Computed values

At the r2SCAN+rVV10 level, Co2PtNiCu4 (space group P3m1) shows an average DOS within approximately ±0.2 eV of the Fermi level of 0.564 states/eV per atom, an electron spin polarization in an energy window around E_F of -40.87 % and a maximum local spin moment of 1.957 μ_B.